- TiN(100) (clean surface), reaction [C4H10Si]H* + MoCl5 → [C4H10Si]MoCl4* + HCl at a full inhibitor layer of butylsilane (bound by SiH3(nBu) → SiC4H11* + ½ H2; 5.6 per nm²), less one molecule per cell,, 10 Pa gas pressure, 1.78 nm² cell: transition-state theory on rev-vdW-DF2//r2SCAN+rVV10 (remark: not checked against measurements; a lower path may exist; from a constrained structure, not a true saddle; other bonds change too; the adsorbed precursor is ionized, so this holds only at about one per cell; the true top may be higher; with estimated vibrations) Arrhenius activation energy of the reaction from the adsorbed state (400 °C) 3.04 eV, log10 of the rate constant of the reaction from the adsorbed state in s⁻¹ (400 °C) -12.0